First-principles data

HSE06 ΔSCF on r²SCAN+rVV10 geometries run on bare amorphous Al2O3, F atom (in F5W; bonded to W, and to Al of the surface; F-W 2.00 Å, F-surface Al 1.99 Å) of reacted WF6 (split into F5W (on Al and O) and F (on Al)), coverage 0.90 per nm² (remark: its lab check passed, but had no case like this; one small patch, and a learned potential made the glass; other products may be lower; less sure, as electrons probably drifted into a level that the hole pulls down) finished: core-level F 1s binding energy (from the vacuum level of the adsorbate-free surface, calibrated to one measured line) = 691.59 eV
r²SCAN ΔSCF on r²SCAN+rVV10 geometries run on fluorinated ZnO(10-10) surface of wurtzite, 11.9 F per nm², F atom (in F5Mo; bonded to Mo, and to Zn of the surface; F-Mo 2.09 Å, F-surface Zn 1.91 Å) of reacted MoF6 (split into F5MoO (with O from the slab, on Zn) and F (on Zn)), adsorbate coverage of 0.75 per nm² (remark: its lab check passed, but had no case like this; the surface is metastable, as it has a lower form; other products may be lower) finished: core-level F 1s binding energy (from the vacuum level of the adsorbate-free surface, calibrated to one measured line) = 691.42 eV
PBEsol ΔSCF on r²SCAN+rVV10 geometries run on fluorine-terminated m-HfO2(001) with a bridging F density of 7.6 nm⁻², F atom (in F3Si; bonded to Si, and to Hf of the surface) of reacted SiF4 (split into F3Si (on Hf and O) and F (on Hf)), adsorbate coverage of 0.95 per nm² (remark: its lab check passed, but had no case like this; one of several forms of this termination; the surface is metastable, as it has a lower form; other products may be lower) finished: core-level F 1s binding energy (from the vacuum level of the adsorbate-free surface, calibrated to one measured line) = 693.60 eV
r²SCAN ΔSCF on r²SCAN+rVV10 geometries run on In2O3(111) (bixbyite, fluorinated, bridging F at 3.4 nm⁻²), surface F atom (bonded to Si of the adsorbate; 0.3 Å above the adsorbate-free surface's top heavy atom) beside reacted SiMe3Cl (split into C3H9FSi (with F from the slab, with no bond to the surface) and Cl (on In)), adsorbate coverage of 0.56 per nm² (remark: its lab check passed, but had no case like this; other products may be lower) finished: core-level F 1s binding energy (from the vacuum level of the adsorbate-free surface, calibrated to one measured line) = 692.14 eV
HSE06 ΔSCF on HSE06+D3(BJ) geometries run on amorphous Al2O3 on single-layer MoS2, added F atom (bonded to 2 Al at 1.77 to 2.04 Å with an angle of 126°; 2.0 Å into the amorphous Al2O3 from the interface) at an O dangling bond (backed by two Al) with F in place of the O (charge 0; 2.0 Å into the amorphous Al2O3 from the interface) in a stack (remark: atoms' shifts narrowly missed their lab check; one small model of the interface) finished: core-level F 1s binding energy (from the valence band maximum of monolayer MoS2, calibrated to one measured line) = 684.46 eV
PBEsol ΔSCF on r²SCAN+rVV10 geometries run on bare (010) β-Ga2O3, F atom (in F4Mo; bonded to Mo, and to Ga of the surface; F-Mo 2.15 Å, F-surface Ga 1.87 Å) of reacted MoF6 (split into F4Mo (on Ga and O) and 2 × F (on Ga)), adsorbate coverage of 0.73 per nm² (remark: its lab check passed, but had no case like this; the surface is metastable, as it has a lower form; other products may be lower) finished: core-level F 1s binding energy (from the vacuum level of the adsorbate-free surface, calibrated to one measured line) = 691.28 eV
r²SCAN ΔSCF on r²SCAN+rVV10 geometries run on bare MgO(100) surface, F atom (bonded to C, and to Mg of the surface; F-C 1.44 Å, F-surface Mg 2.22 Å; one of 2 alike) of intact adsorbed hexafluorobutadiene, adsorbate coverage of 0.71 per nm² (remark: its lab check passed, but had no case like this; at best metastable, as a reacted form is lower) finished: core-level F 1s binding energy (from the vacuum level of the adsorbate-free surface, calibrated to one measured line) = 691.09 eV
PBEsol ΔSCF on r²SCAN+rVV10 geometries run on Si(100)-(2×1) with the dangling bond of every dimer atom saturated by one F, surface F atom (bonded to Zr of the adsorbate; 2.6 Å above the adsorbate-free surface's top heavy atom; one of 2 alike) beside reacted Zr(NMe2)4 (split into C4H12F2N2Zr (with F2 from the slab, with no bond to the surface) and 2 × C2H6N (on Si)), adsorbate coverage of 0.85 per nm² (remark: its lab check passed, but had no case like this; other products may be lower) finished: core-level F 1s binding energy (from the vacuum level of the adsorbate-free surface, calibrated to one measured line) = 689.74 eV
HSE06 ΔSCF run on a-Al2O3/a-In3GaZn2O8 stack, added F atom (bonded to 2 Al at 1.80 to 1.97 Å with an angle of 103°; 5.1 Å into the amorphous Al2O3 from the interface) at an O vacancy with added F (charge +1; 5.1 Å into the amorphous Al2O3 from the interface) in a stack (remark: atoms' shifts narrowly missed their lab check; one small model of the interface) finished: core-level F 1s binding energy (on a scale that puts the mean O 1s line of the amorphous Al2O3 at 531 eV, calibrated to one measured line of each element) = 687.17 eV
PBEsol ΔSCF on r²SCAN+rVV10 geometries run on bare rutile TiO2(110), F atom (bonded to 3 Ti of the surface) of reacted MoF6 (split into F4MoO (with O from the slab, on O and Ti) and 2 × F (on Ti)), coverage 0.87 per nm² (remark: its lab check passed, but had no case like this; other products may be lower) finished: core-level F 1s binding energy (from the vacuum level of the adsorbate-free surface, calibrated to one measured line) = 691.22 eV
HSE06 ΔSCF on r²SCAN+rVV10 geometries run on bare (-111) surface of monoclinic ZrO2, F atom (in F3S; bonded to S) of reacted SF4 (split into F3S (on O and Zr) and F (on Zr)), adsorbate coverage of 0.75 per nm² (remark: its lab check passed, but had no case like this; other products may be lower) finished: core-level F 1s binding energy (from the vacuum level of the adsorbate-free surface, calibrated to one measured line) = 692.75 eV
r²SCAN ΔSCF on r²SCAN+rVV10 geometries run on La2O3(0001) (hexagonal, hydroxylated, 10.0 OH/nm²), F atom (bonded to La of the surface; accepting 3 H bonds from O) of reacted HF (split into F (on La) and H (on O)), adsorbate coverage of 0.83 per nm² (remark: its lab check passed, but had no case like this; one of several forms of this termination; the surface is metastable, as it has a lower form; other products may be lower; a little less sure, as it converged slowly) finished: core-level F 1s binding energy (from the vacuum level of the adsorbate-free surface, calibrated to one measured line) = 687.21 eV
PBEsol ΔSCF on r²SCAN+rVV10 geometries run on a-InGaZnO4 (6.9 OH/nm²), F atom (in a molecule with no bond to the surface; bonded to H; accepting 2 H bonds from O, donating an H bond to O) of intact adsorbed HF, adsorbate coverage of 0.86 per nm² (remark: its lab check passed, but had no case like this; one small patch, and a learned potential made the glass; the surface is metastable, as it has a lower form; at best metastable, as a reacted form is lower; a bond of the surface opens) finished: core-level F 1s binding energy (from the vacuum level of the adsorbate-free surface, calibrated to one measured line) = 689.43 eV
PBEsol ΔSCF on r²SCAN+rVV10 geometries run on AlN(0001) with a 3:4 ratio of adsorbed F to top-layer Al, surface F atom (bonded to Al; 0.1 Å below the adsorbate-free surface's top heavy atom; one of 6 alike) beside intact adsorbed SiMe3(NMe2), adsorbate coverage of 1.00 per nm² (remark: its lab check passed, but had no case like this; the slab has an unscreened polarization field; the slab's own field lowers the top's lines by roughly 0.55 eV against the substrate's; a bond of the surface opens) finished: core-level F 1s binding energy (from the vacuum level of the adsorbate-free surface, calibrated to one measured line) = 690.21 eV
r²SCAN ΔSCF on r²SCAN+rVV10 geometries run on (111) surface of iridium with 25% of its fcc hollows occupied by oxygen in a 2×2 superstructure, F atom (bonded to Ti, and to Ir of the surface; F-Ti 1.93 Å, F-surface Ir 2.14 Å) of intact adsorbed TiF4, adsorbate coverage of 0.98 per nm² (remark: its lab check passed, but had no case like this; partly dissociated, with a bond stretched by over 18%; a bond of the surface opens) finished: core-level F 1s binding energy (from the Fermi level, calibrated to one measured line) = 683.63 eV
HSE06 ΔSCF run on Hf0.5Zr0.5O2 (orthorhombic, (100) orientation) on SiO2 (amorphous), added F atom (bonded to 1 Si at 1.68 Å, 1 Hf at 2.35 Å and 1 Zr at 2.37 Å; 0.2 Å into the orthorhombic Hf0.5Zr0.5O2 from the interface) at an O vacancy with added 2 F (charge +2; 0.3 Å into the orthorhombic Hf0.5Zr0.5O2 from the interface) in a stack (remark: atoms' shifts narrowly missed their lab check; one small model of the interface; the alloy is an ordered stand-in; the defect has rebonded away from its first site) finished: core-level F 1s binding energy (from the valence band maximum of orthorhombic Hf0.5Zr0.5O2, calibrated to one measured line) = 685.42 eV